At the r2SCAN+rVV10 level, the reaction MoCl5 → MoCl4* + Cl* at a full inhibitor layer of trimethoxy(propyl)silane (bound by Si(nPr)(OMe)3 → SiC6H15O3* + ½ H2; 1.9 per nm²), less one molecule per cell, on bare Ru(0001) (1.57 nm² cell) shows a QTAIM charge of the reacting Ru atom at the transition state of 0.10 e, a QTAIM charge of the reacting Mo atom at the transition state of 1.40 e and a QTAIM charge of the reacting Cl atom at the transition state of -0.55 e.

At the r2SCAN+rVV10 level, the reaction RuO4 → RuO3* + O* at a full inhibitor layer of 1,3-dimethylimidazol-2-ylidene (bound by IMe → C5H7N2* + ½ H2; 3.4 per nm²) on clean (111) surface of copper (simulation cell cross-section 1.48 nm²) (remark: the inhibitors move aside, over an unknown barrier) shows a QTAIM charge of the reacting Ru atom at the transition state of 1.54 e and a QTAIM charge of the reacting O atom at the transition state of -1.04 e.

At the r2SCAN+rVV10 level, the reaction Ru(tmm)(CO)3 → Ru(tmm)(CO)2* + CO* (Ru(tmm)(CO)3 = tricarbonyl(trimethylenemethane)ruthenium) at a full inhibitor layer of 3-hexyne (bound by hexyne → C6H9* + H*; 2.6 per nm²), less one molecule per cell, on bare (001) face of TiSi2 in the C54 structure (Strukturbericht notation) (simulation cell cross-section 1.57 nm²) (remark: the slab has a lower form) shows a QTAIM charge of the reacting Ru atom at the transition state of 0.60 e and a QTAIM charge of the reacting C atom at the transition state of -1.20 e.

At the r2SCAN+rVV10 level, the reaction O-H* + Ru(EtCp)2 → O-Ru(EtCp)* + EtCpH (Ru(EtCp)2 = bis(ethylcyclopentadienyl)ruthenium) at a full inhibitor layer of acetylacetone (enol) (bound by Hacac + OH* → C5H7O2* + H2O; 2.0 per nm²), less one molecule per cell, on OH-terminated amorphous TiO2 (4.1 OH nm⁻²) (simulation cell cross-section 1.46 nm²) (remark: one patch of a glass that a learned potential made) shows a QTAIM charge of the reacting Ru atom at the transition state of 0.77 e and a QTAIM charge of the reacting C atom at the transition state of -0.20 e.

At the r2SCAN+rVV10 level, the reaction O-H* + RuO4 → O-RuO3(OH)* on hydroxylated (0001) face of hexagonal wurtzite ZnO with OH in bridging positions at 5.6 groups per nm² (simulation cell cross-section 1.08 nm²) (remark: the polar slab has an unscreened field) shows a QTAIM charge of the reacting Ru atom at the transition state of 2.40 e.

At the r2SCAN+rVV10 level, the reaction Ru(chd)(CO)2* + H2 → Ru(chd)(CO)(H2)* + CO (with the co-reactant's H-H bond parted) on amorphous SiO2 with 4.1 OH per nm², carrying the product of Ru(chd)(CO)3 → Ru(chd)(CO)2* + CO (simulation cell cross-section 1.45 nm²) (remark: one patch of a glass that a learned potential made; the precursor's own reaction is doubtful; the slab has a lower form) shows a QTAIM charge of the reacting Ru atom at the transition state of 0.74 e and a QTAIM charge of the reacting C atom at the transition state of 1.13 e.

According to r2SCAN+rVV10, the reaction Ru(tmm)(CO)3 → Ru(tmm)(CO)2* + CO* (Ru(tmm)(CO)3 = tricarbonyl(trimethylenemethane)ruthenium) at a full inhibitor layer of butanal (bound by butanal → C4H7O* + ½ H2; 4.0 per nm²), less one molecule per cell, on clean (110) surface of tungsten (simulation cell cross-section 1.48 nm²) (remark: the inhibitors move aside, over an unknown barrier) has a QTAIM charge of the reacting Ru atom at the transition state of 0.43 e and a QTAIM charge of the reacting C atom at the transition state of 0.68 e.

According to r2SCAN+rVV10, the reaction Ru(EtCp)(NC4H4) → Ru(EtCp)* + NC4H4* (Ru(EtCp)(NC4H4) = (ethylcyclopentadienyl)(pyrrolyl)ruthenium) on clean (110) surface of molybdenum (simulation cell cross-section 1.12 nm²) has a QTAIM charge of the reacting Ru atom at the transition state of -0.13 e and a QTAIM charge of the reacting N atom at the transition state of -1.17 e.

At the r2SCAN+rVV10 level, the reaction aniline → NHPh* + H* (by N-H scission) on non-crystalline RuO2 skin on Ru(0001) carrying 3.8 OH groups per nm² (native oxide of ruthenium, modelled) (simulation cell cross-section 1.57 nm²) (remark: one patch of a glass that a learned potential made) shows a QTAIM charge of the reacting Ru atom at the transition state of 1.36 e, a QTAIM charge of the reacting O atom at the transition state of -1.03 e, a QTAIM charge of the reacting N atom at the transition state of -1.14 e and a QTAIM charge of the reacting H atom at the transition state of 0.60 e.

According to r2SCAN+rVV10, the reaction RuO3(OH)* + H2 → RuHO3* + H2O on TiN(111), with a full layer of O in the places of the next N, and H on one O in three, carrying the product of O-H* + RuO4 → O* and (RuO4·H)* (0.93 nm² cell) (remark: the reference surface relaxed to a lower form) has a QTAIM charge of the reacting Ru atom at the transition state of 1.41 e and a QTAIM charge of the reacting O atom at the transition state of -1.02 e.